Task: estimate the rev-vdW-DF2 result for the band of the rock of CH3 bonded to C (mixed with the twist of CH2 bonded to C and Mo; the higher in wavenumber of 2 such; one mode per cell) at the reacting site after the step O-MoCl4* + BEt3 → O-MoEtCl3* + BEt2Cl (earlier: MoCl5 binds at O-H and loses Cl as HCl) on α-cristobalite SiO2(101) with 4.9 single silanols per nm² (1.6 nm² cell) (remark: not checked against measurements; the product may have lower forms).
Answer: integrated IR absorption intensity per cell, polarised along the surface normal 0.0 km/mol